Simulation summary

Task: estimate the optB88-vdW//rev-vdW-DF2 result for the reaction Sc(Me-amd)Cp2* → ScCp2* + Me-amd* on Al/Sc-terminated Al3Sc(111) precovered with 6.9 H per nm² (2.03 nm² cell, Me-amd: N,N'-dimethylacetamidinate) (remark: the same calculation in rev-vdW-DF2 missed its lab check on clean surfaces' barriers; the search may have missed a lower arrangement of the layer; only an estimate, as no saddle converged; the clean surface's value is doubtful; further bonds break past the saddle; it binds differently on the clean surface).
Answer: ΔΔE_TS (covered − clean, each vs. gas phase) 1.07 eV

Q: What does HSE06 on r2SCAN geometries give for Te-doped InSb (F-43m, 4.5×10²⁰ cm⁻³, 3.12% of Sb sites substituted) (periodic array of neutral dopants, at the undoped r2SCAN+rVV10 lattice, no spin-orbit coupling) (remark: not checked against measurements; the sampled k-points may miss some valleys)?
A: The E_F − E_C is 0.983 eV.